DFT results

1. a single W adatom on Cu(111) with Ir in a quarter of its top layer: PBEsol (remark: the same calculation in r2SCAN+rVV10 missed its lab check on metal adatoms; the adatom is metastable, as it's lower once it enters or rearranges the surface; the added element's arrangement is assumed) E_ads (vs. isolated atom, negative = bound) -5.288 eV